- V3RuTe6 [R-3]: DFT-PBEsol (remark: not the ground state) volumetric mass density 7.543 g cm⁻³, mean nearest-neighbour distance 2.682 Å, unit-cell parameter a 6.645 Å, unit cell dimension c 17.61 Å, average distance between Ru and its 6 nearest neighbours 2.678 Å, average distance between V and its 6 nearest neighbours 2.701 Å
- NbMn8Ru3 [No. 156], neutral Mn monovacancy (VMn) (site 1 of 4), 36 atoms per supercell: HSEsol mean density of states in a window of roughly ±0.4 eV centred on EF 0.694 states/eV per atom
- HfZr2TiN4 [No. 187]: DFT-HSE06 calculated band gap 0.00 eV
- matlockite-type GdOCl, Se dopant on a Cl site (SeCl), 1 of 8 replaced: PET-OMat-S (machine-learned potential) substitutional energy 2.73 eV
- Co3B [Pnma], (100) surface, 12.7 Å film: r2SCAN+rVV10 calculated band gap 0.00 eV [expt.: bulk Co3B (Pnma): band gap 0 eV (a metal, no gap)]
- Ca2ScSbO6 [No. 14]: r2SCAN+D3(BJ)-ATM enthalpy of formation -3.02 eV per atom
- Y2Sc2Ge2N (1 0 0) [No. 139], 10.6 Å thick film: DFT-HSE06 work function Φ 3.43 eV
- Zn4Al [C2/m]: DFT-r2SCAN atomic volume 14.7 Å^3/atom
- Nb2WGe6 [No. 21]: PET-OMAD-S (machine-learned potential) atomic volume 15.5 Å^3/atom
- Hf2ZrNbN4 (1 0 0) [No. 119], 11.2 Å thick film: DFT-r2SCAN mean density of states in a window of roughly ±0.2 eV centred on EF 0.343 states/eV per atom
- beta-Nb2C, Cd dopant on a Nb site (CdNb), 1 of 18 replaced: DFT-r2SCAN unit-cell parameter a 5.440 Å, unit cell dimension c 4.964 Å, mean dopant-site bond length (CN = 3) 2.359 Å, volumetric strain based on volume per atom 0.746 %
- Zr3TiAs4 (11-20) [No. 156], 9.3 Å thick film: DFT-HSE06 mean density of states in a window of roughly ±0.2 eV centred on EF 0.448 states/eV per atom
- Lu2ZrO5, thin (001)-oriented layer, ≈11-Å-thick layer, indices in the ordered crystal's lattice basis: HSE12s+SOC calculated minimum direct band gap 4.851 eV
- BaY2NiO5 [No. 71]: DFT-HSE06 (remark: not the ground state) magnetic moment per atom 0.22 μB/atom
- Cu2Al3 [No. 164], Rh dopant on a Cu site (RhCu), 1 of 18 replaced: DFT-PBEsol substitutional energy -2.55 eV
- YPt2Cu (1 0 0) [No. 139], 6.1 Å thick film: r2SCAN+SOC E_surf 1.62 J/m2
- Ca5MnP4 (0 1 0) [No. 8], 6.1 Å thick film: DFT-PBEsol (remark: not the ground state) E_surf 1.19 J/m2
- LaSc2Al3 [P4/mmm], (110) surface, 12.2 Å film: HSE12s+SOC mean density of states in a window of roughly ±0.2 eV centred on EF 0.389 states/eV per atom
- Sc4Ir2Si (11-20) [No. 166], 11.3 Å thick film: MACE-MPA-0 (machine-learned potential) E_surf 1.19 J/m2
- La4Po3Te [No. 221]: DFT-HSE06 calculated band gap 0.00 eV
- Rb2TcCl2Br4 [I4/mmm], (101) surface, 5.8 Å film: DFT-PBEsol E_surf 0.08 J/m2
- Co3Si [No. 194], Nb dopant on a Co site (NbCo), 1 of 18 replaced: TM (remark: doubtful: it includes the strain energy of another functional's geometry) substitutional energy 0.30 eV
- Fe2Pt3Ni (1 1 0) [No. 123], 7.6 Å thick film: DFT-HSE06 (remark: doubtful: it includes the strain energy of another functional's geometry) E_surf 1.94 J/m2
- MoRh [No. 123]: DFT-HSE06 (remark: doubtful: it includes the strain energy of another functional's geometry) enthalpy of formation -0.23 eV per atom